Formula; Symmetry; Case; Theory; Remark; Result
ScTiFe3Re; R3m; -; MACE-MPA-0 (machine-learned potential); not the ground state; "polycrystalline transverse sound velocity 2.739 km s⁻¹; Debye temperature from elastic wave velocities 375.6 K"
Cu3AlNi2; P3m1; on the lattice of Ru3AlNi2; DFT-LDA; -; "electronic density of states near the Fermi level (within about 0.2 eV) 0.811 states/eV per atom; spin polarization around the Fermi energy -33.63 %; highest spin moment of any atom 0.374 μ_B"
Ge2AlGa3O8; P1; -; r2SCAN meta-GGA; -; static dielectric constant 9
IrCuZnAl; I-4m2; -; r2SCAN meta-GGA; -; "electronic density of states near the Fermi level (within about 0.2 eV) 0.304 states/eV per atom; average Fermi velocity 7.609 10⁵ m/s"